DFT results

crystal; case; method; remark; ligand-uptake reaction energy [eV]
fluorinated (1̄11)-oriented slab of monoclinic HfO₂ with 18.3 × 10¹⁴ fluorine atoms per cm²; "reaction Hf(SCH3)* + F* + CH3SH(g) → Hf(SCH3)2* + HF(g) at a top Hf atom (originally bonded to 6 F; already out on the surface, 6.3 Å from its lattice site), in a rebuilt form of the surface, 1.31 nm² cell"; HSE06-D3(BJ)//r2SCAN+rVV10; "not checked against measurements; includes a rearrangement of the surface; the surface has many rebuilt forms, and lower ones may exist; the surface is metastable, as it has a lower form"; -0.26